First-principles data

- GdSbO2Br2 in P4mm, #99: r2SCAN+rVV10 shifted to the HSE06 gap long-wavelength refractive index 2.36, optical dielectric constant 5.58, refractive index at 589 nm 2.48, long-wavelength birefringence 0.147, optical anisotropy Δn (589 nm) 0.166, optical absorption edge at 1 μm⁻¹ (direct transitions only) 3.29 eV
- AgPdRhF6 in P42nm: r2SCAN cell volume per atom 14.1 Å³/atom
- Ca2Pd4Ge3Bi in P-4m2, #115: r2SCAN Pd 4d orbital occupancy per atom 9.3, occupied Pd 4d band centre relative to E_F -3.49 eV, Ge 4s orbital occupancy per atom 1.6, occupied Ge 4s band centre relative to E_F -8.75 eV, Ge 4p orbital occupancy per atom 3.1, occupied Ge 4p band centre relative to E_F -3.19 eV
- K10PbHf3Mo12O48 in R-3, #148: r2SCAN electron effective mass for density of states calculations 9.7 m_0, CB effective density of states at 300 K 7.6e+20 cm⁻³, spacing of the two lowest CBs 0.00 eV, effective hole mass for density of states calculations 14 m_0, valence-band effective DOS at 300 K 1.3e+21 cm⁻³, splitting of the top two valence bands 0.88 eV
- Mg10Si3O14F4 in Pnnm: r2SCAN first-neighbor distance r(Si–O) 1.61 angstrom, first-neighbor distance r(Mg–F) 1.94 angstrom, first-neighbor distance r(Mg–O) 2.03 angstrom
- Li2AgSn in F-43m, #216: r2SCAN N_4d(E_F) of Ag in states/(eV·Ag atom) 0.071, N_5s(E_F) of Sn in states/(eV·Sn atom) 0.030, N_5p(E_F) of Sn in states/(eV·Sn atom) 0.75
- Na2Bi2PaSe6 in C2/m, #12: r2SCAN+rVV10 Bi quadrupolar coupling constant C_Q (absolute value) 81.7 MHz, highest ν_NQR(Bi) 13.2 MHz
- C7H8BNO2 in P212121, #19: r2SCAN+rVV10 m_e* 7.10 m_0
- RbTaH2Cl8 in P-1: r2SCAN+rVV10 splitting of the top two valence bands 0.01 eV
- YPdIn in Pnma, #62: r2SCAN DOS at E_F 0.49 per eV per atom
- Ca2TiPt7P3 in I-4m2, #119: r2SCAN ε′(633 nm) 2.8, imaginary permittivity ε″ at 633 nm 22
- Zr2FeRh in Fm-3m, #225: r2SCAN cell volume per atom 17.2 Å³/atom